With r2SCAN+rVV10, we obtain for ZrCp(NMe2)3 adsorbed on bare amorphous InGaZnO4 (coverage 0.86 per nm², reacted: split into ZrC9H17N2 (on O and Zn) and C2H6N (on Ga), 1 Zr-N bond opened) (remark: not checked against measurements; one small patch, and a learned potential made the glass; other products may be lower) a reactive adsorption energy E_ads vs. gas-phase adsorbate (more negative = stronger binding) of -4.11 eV. Calculations on SiCl4 adsorbed on fluorinated wurtzite ZnO(10-10), with 11.9 F per nm² (coverage 0.75 per nm², reacted: split into SiCl3 (on O) and Cl (on Zn), 1 Si-Cl bond opened) with rev-vdW-DF2//r2SCAN+rVV10 (remark: not checked against measurements; the surface is metastable, as it has a lower form; other products may be lower) yield a reactive adsorption energy E_ads vs. gas-phase adsorbate (more negative = stronger binding) of -1.04 eV. Calculations on Al(NMe2)3 adsorbed on hydroxylated anatase TiO2(001), with 4.7 terminal OH per nm² (coverage 0.78 per nm², reacted: AlC6H20N3 (with H2 from the surface, on O)) with rev-vdW-DF2//r2SCAN+rVV10 (remark: not checked against measurements; the real surface's reconstruction is left out; counts from the monomer, though the vapour can be largely dimers; other products may be lower) yield a reactive adsorption energy E_ads vs. gas-phase adsorbate (more negative = stronger binding) of -3.27 eV. With rev-vdW-DF2, we obtain for ClF3/TiN(111) (Ti-terminated, clean) (coverage 1.08 per nm², reacted: split into Cl (on Ti) and 3 × F (on Ti), 3 Cl-F bonds opened) (remark: the same calculation in r2SCAN+rVV10 missed its lab check) a reactive adsorption energy E_ads vs. gas-phase adsorbate (more negative = stronger binding) of -17.86 eV. With ωB97M-V//r2SCAN+rVV10, we obtain for MeCHO adsorbed on Si(100)-(2×1), with one H on each dimer atom (coverage 0.85 per nm², reacted: C2H5O (with H from the surface, on Si)) (remark: not checked against measurements; other products may be lower) a reactive adsorption energy E_ads vs. gas-phase adsorbate (more negative = stronger binding) of -1.84 eV. Calculations on HfI4 adsorbed at the bare (0001) face of α-Al2O3 (coverage 0.73 per nm², reacted: split into HfI3 (on Al and O) and I (on Al), 1 Hf-I bond opened) with HSE06-D3//r2SCAN+rVV10 (remark: not checked against measurements; other products may be lower) yield a reactive adsorption energy E_ads vs. gas-phase adsorbate (more negative = stronger binding) of -5.88 eV. Calculations on Si2H6 on clean AlN(10-10) (coverage 1.08 per nm², reacted: split into Si2H4 (on N) and 2 × H (on Al), 2 Si-H bonds opened) with RPBE-D3//r2SCAN+rVV10 (remark: not checked against measurements; other products may be lower) yield a reactive adsorption energy E_ads vs. gas-phase adsorbate (more negative = stronger binding) of -4.00 eV. Calculations on AlMe3 adsorbed on bare Ge(111), with adatoms and rest atoms (2×2) (coverage 0.60 per nm², reacted: split into AlC2H6 (on Ge) and CH3 (on Ge), 1 Al-C bond opened) with r2SCAN+rVV10 (remark: this method missed its lab check; counts from the monomer, though the vapour can be largely dimers; other products may be lower) yield a reactive adsorption energy E_ads vs. gas-phase adsorbate (more negative = stronger binding) of -1.74 eV. Calculations on CF2 adsorbed on fluorinated bixbyite Y2O3(111) with 3.1 bridging F per nm² (coverage 0.52 per nm², reacted: split into CF (on O and Y) and F (on Y), 1 C-F bond opened) with HSE06-D3//r2SCAN+rVV10 (remark: not checked against measurements; other products may be lower) yield a reactive adsorption energy E_ads vs. gas-phase adsorbate (more negative = stronger binding) of -3.28 eV. With RPBE, we obtain for the H2S adsorption complex on clean Ni(100) (coverage 1.04 per nm², reacted: split into S (on Ni) and 2 × H (on Ni), 2 S-H bonds opened) (remark: the same calculation in r2SCAN+rVV10 missed its lab check; other products may be lower) a reactive adsorption energy E_ads vs. gas-phase adsorbate (more negative = stronger binding) of -2.97 eV. Calculations on adsorbed H2S on a bare β-Si3N4 (0001) surface (coverage 0.67 per nm², reacted: split into SH (on Si) and H (on N), 1 S-H bond opened) with r2SCAN+rVV10 (remark: not checked against measurements; the surface is metastable, as it has a lower form; other products may be lower) yield a reactive adsorption energy E_ads vs. gas-phase adsorbate (more negative = stronger binding) of -3.35 eV. With vdW-DF2, we obtain for the SiH3Cl adsorption complex on clean Ru(0001) (coverage 0.99 per nm², reacted: split into SiCl (on Ru) and 3 × H (on Ru), 3 Si-H bonds opened) (remark: the same calculation in r2SCAN+rVV10 missed its lab check) a reactive adsorption energy E_ads vs. gas-phase adsorbate (more negative = stronger binding) of -2.00 eV. Calculations on PF5 adsorbed on α-cristobalite SiO2(101) with 4.9 single silanols per nm² (coverage 0.61 per nm², reacted: split into POHF4 (with OH from the surface, unbound) and F (on Si), 1 P-F bond opened) with RPBE-D3//r2SCAN+rVV10 (remark: the same calculation in r2SCAN+rVV10 missed its lab check; other products may be lower) yield a reactive adsorption energy E_ads vs. gas-phase adsorbate (more negative = stronger binding) of -0.97 eV. Calculations on Ta(NMe2)5 adsorbed on bare W(110) (coverage 0.88 per nm², reacted: split into TaC8H24N4 (on W) and C2H6N (on W), 1 Ta-N bond opened) with rev-vdW-DF2 (remark: the same calculation in r2SCAN+rVV10 missed its lab check; other products may be lower) yield a reactive adsorption energy E_ads vs. gas-phase adsorbate (more negative = stronger binding) of -3.04 eV. Calculations on SiH4 on fluorinated rutile SnO2(110) (4.7 terminal F and 4.7 bridging F per nm²) (coverage 0.78 per nm², reacted: split into SiH2F2 (with F2 from the surface, unbound) and H2 (unbound), 2 Si-H bonds opened and 1 H-H bond formed) with rev-vdW-DF2//r2SCAN+rVV10 (remark: not checked against measurements; electrons probably enter the slab's conduction band, so it's sensitive to the cell and method; depends on the slab's thickness; other products may be lower) yield a reactive adsorption energy E_ads vs. gas-phase adsorbate (more negative = stronger binding) of -2.57 eV. With r2SCAN+rVV10, we obtain for MeSO3H adsorbed on Mo(110), with half a layer of O in threefold hollows (2×1) (coverage 0.89 per nm², reacted: split into CH3SO3 (on Mo) and H (on O), 1 O-H bond opened) (remark: not checked against measurements; other products may be lower) a reactive adsorption energy E_ads vs. gas-phase adsorbate (more negative = stronger binding) of -2.02 eV. With r2SCAN+rVV10, we obtain for ZnMe2 adsorbed on hydroxylated bixbyite In2O3(111), with 3.4 bridging OH per nm² (coverage 0.56 per nm², reacted: split into ZnCH3 (on O) and CH3 (on O), 1 Zn-C bond opened) (remark: not checked against measurements; electrons probably enter the slab's conduction band, so it's sensitive to the cell and method; other products may be lower) a reactive adsorption energy E_ads vs. gas-phase adsorbate (more negative = stronger binding) of -1.19 eV. With optB88-vdW, we obtain for PCl3 on unpassivated C54-TiSi2(001) (coverage 0.64 per nm², reacted: split into P (on Si and Ti) and 3 × Cl (on Ti), 3 P-Cl bonds opened) (remark: not checked against measurements; the thin slab distorts; the surface is metastable, as it has a lower form; other products may be lower) a reactive adsorption energy E_ads vs. gas-phase adsorbate (more negative = stronger binding) of -7.27 eV. With rev-vdW-DF2, we obtain for ZnMe2 adsorbed on Ir(111), with a quarter layer of O in fcc hollows (2×2) (coverage 0.98 per nm², reacted: split into ZnCH3 (on Ir) and CH3 (on Ir), 1 Zn-C bond opened) (remark: not checked against measurements) a reactive adsorption energy E_ads vs. gas-phase adsorbate (more negative = stronger binding) of -2.09 eV. Calculations on the H2 adsorption complex on clean Cu(111) (coverage 1.14 per nm², reacted: split into 2 × H (on Cu), 1 H-H bond opened) with vdW-DF2 (remark: the same calculation in r2SCAN+rVV10 missed its lab check; other products may be lower) yield a reactive adsorption energy E_ads vs. gas-phase adsorbate (more negative = stronger binding) of 0.46 eV. Calculations on nitrogen adatom on the clean RuO2 (110) surface (coverage 0.85 per nm², reacted: NO (with O from the surface, on Ru)) with RPBE (remark: the same calculation in r2SCAN+rVV10 missed its lab check; the slab's magnetism is unchecked; other products may be lower) yield a reactive adsorption energy E_ads vs. gas-phase adsorbate (more negative = stronger binding) of -4.35 eV. Calculations on bare m-ZrO2(-111) with adsorbed Cl2 (coverage 0.75 per nm², reacted: split into Cl (on O) and Cl (on Zr), 1 Cl-Cl bond opened) with HSE06-D3//r2SCAN+rVV10 (remark: not checked against measurements; other products may be lower) yield a reactive adsorption energy E_ads vs. gas-phase adsorbate (more negative = stronger binding) of -1.53 eV. With ωB97M-V//r2SCAN+rVV10, we obtain for RuO4 adsorbed on the chlorine-terminated Si0.5Ge0.5(100) surface with a (2×1) dimer reconstruction and a single Cl on each dimer atom (coverage 0.82 per nm², reacted: split into RuO2 (on Ge and Si), O (on Ge and Si) and O (on Si), 2 Ru-O bonds opened) (remark: not checked against measurements; one random arrangement of the alloy; other products may be lower) a reactive adsorption energy E_ads vs. gas-phase adsorbate (more negative = stronger binding) of -8.43 eV. Calculations on SiMe3Cl adsorbed on bare cubic TaN(100), distorted (coverage 0.65 per nm², reacted: split into SiC3H9 (on Ta) and Cl (on Ta), 1 Si-Cl bond opened) with vdW-DF2 (remark: the same calculation in r2SCAN+rVV10 missed its lab check; the thin slab distorts; the surface is metastable, as it has a lower form; other products may be lower) yield a reactive adsorption energy E_ads vs. gas-phase adsorbate (more negative = stronger binding) of -1.69 eV. With HSE06-D3//r2SCAN+rVV10, we obtain for N2O adsorbed on bare InP(110) (coverage 0.68 per nm², reacted: split into N2 (unbound) and O (on P), 1 N-O bond opened) (remark: the same calculation in r2SCAN+rVV10 missed its lab check; other products may be lower) a reactive adsorption energy E_ads vs. gas-phase adsorbate (more negative = stronger binding) of -2.39 eV. Calculations on BCl3 adsorbed on bare β-Ga2O3(010) (coverage 0.73 per nm², reacted: split into BCl2 (on Ga and O) and Cl (on Ga), 1 B-Cl bond opened) with RPBE-D3//r2SCAN+rVV10 (remark: not checked against measurements; the surface is metastable, as it has a lower form; other products may be lower) yield a reactive adsorption energy E_ads vs. gas-phase adsorbate (more negative = stronger binding) of -3.43 eV. Calculations on SiMe3(NHSiMe3) adsorbed on bare monoclinic HfO2(-111) (coverage 0.76 per nm², reacted: split into SiC3H9 (on O) and SiC3H10N (on Hf), 1 Si-N bond opened) with r2SCAN+rVV10 (remark: not checked against measurements; other products may be lower) yield a reactive adsorption energy E_ads vs. gas-phase adsorbate (more negative = stronger binding) of -2.40 eV. Calculations on F2 on clean MgO(100) (coverage 0.71 per nm², reacted: split into 2 × F (on Mg), 1 F-F bond opened) with r2SCAN+rVV10 (remark: not checked against measurements) yield a reactive adsorption energy E_ads vs. gas-phase adsorbate (more negative = stronger binding) of -4.34 eV. Calculations on hexafluoroacetylacetone (enol) adsorbed on amorphous Si2N2O with 1.7 NH2, 3.4 OH and 3.4 NH per nm² (coverage 0.85 per nm², reacted: split into C5HO2F6 (unbound) and H (on N), 1 O-H bond opened) with HSE06-D3//r2SCAN+rVV10 (remark: not checked against measurements; one small patch, and a learned potential made the glass; the surface is metastable, as it has a lower form; other products may be lower) yield a reactive adsorption energy E_ads vs. gas-phase adsorbate (more negative = stronger binding) of -0.91 eV. Calculations on ZnMe2 adsorbed on bare NiAl(110) (coverage 1.08 per nm², reacted: split into ZnCH3 (on Al and Ni) and CH3 (on Al and Ni), 1 Zn-C bond opened) with rev-vdW-DF2 (remark: the same calculation in r2SCAN+rVV10 missed its lab check; other products may be lower) yield a reactive adsorption energy E_ads vs. gas-phase adsorbate (more negative = stronger binding) of -1.11 eV. Calculations on ZnEt2 adsorbed on bare GaAs(110) (coverage 0.74 per nm², reacted: split into ZnC2H5 (on As) and C2H5 (on Ga), 1 Zn-C bond opened) with r2SCAN+rVV10 (remark: this method missed its lab check; other products may be lower) yield a reactive adsorption energy E_ads vs. gas-phase adsorbate (more negative = stronger binding) of -1.61 eV.